formula & symmetry & theory & remark & highest Γ-point phonon frequency [1/cm] \\
\hline
Ga2NbZr3C2 & P3m1 & PBEsol & without LO-TO splitting & 601 \\